crystal & space group & system & functional & remark & electron affinity [eV] \\
\hline
cubic BiNiLa(110) slab & F-43m & 4.7-Å-thick slab & rMS-RPBEl & - & 2.31 \\
dichlorodioxomolybdenum(VI) (MoO2Cl2) & - & atomically thin sheet & HSE12s & - & 5.80 \\
Rb2MgHF3 & Immm & (100) surface, 8.1 Å film & DFT (r2SCAN) & - & 0.30 \\
VTl2AgCl6 & - & (10-10) surface slab, thickness ≈ 12 Å, indices referred to the ordered cell, Br substituted for the outermost Cl & hybrid DFT (HSE06) & doubtful & 4.24 \\
rhombohedral ZnNiY2O6(11-20) slab & R-3 & 8.1-Å-thick slab & DFT (r2SCAN) & - & 5.84 \\
orthorhombic potassium monophosphide (KP) & P212121 & (100) slab, 12.0-Å-thick slab & MS-PBEl & - & 2.25 \\
tetragonal magnesium telluride (MgTe) & P42/mnm & (100) slab, 11.6-Å-thick slab & TASK & - & 2.22 \\
cubic PbNiTh(110) slab & F-43m & 9.3-Å-thick slab & HSEsol+SOC & - & 3.35 \\
monoclinic ferrous niobate (FeNb2O6) & C2/m & (001) slab, 11.9-Å-thick slab & r²SCAN+rVV10 & - & 2.89 \\
rhombohedral ordered Cd0.8Zn0.2O(11-20) slab & R3m & 7.0-Å-thick slab & HISS & - & 4.49 \\
hexagonal LaH3O3(0001) slab & P63/m & 5.7-Å-thick slab & hybrid DFT (HSE06) & - & 1.04 \\
orthorhombic lithium indium disulfide (LiInS2) & Pna21 & (100) slab, 13.8-Å-thick slab & MVS & - & 3.67 \\